First-principles data

r2SCAN and r2SCAN+rVV10 predicts that WMoS4 in Cmm2 has a largest component of the Pockels tensor of 0.39 pm/V, a maximum n³r of 19.8 pm/V and a max. EO figure of merit n³r/εr (εr parallel to the field) of 1.47 pm/V.
r2SCAN and r2SCAN+rVV10 gives WMoSe4 in P-6m2 a largest component of the Pockels tensor of 0.19 pm/V, a maximum n³r of 11.0 pm/V and a max. EO figure of merit n³r/εr (εr parallel to the field) of 0.72 pm/V.